First-principles data

cyclo[C(CHCH)CHCHCHCH]_ads → cyclo[C(CHC)CHCHCHCH]_ads + H_ads at the rhodium (111) surface was studied in RPBE//rev-vdW-DF2, where its activation energy from the adsorbed reactant equals 0.59 eV.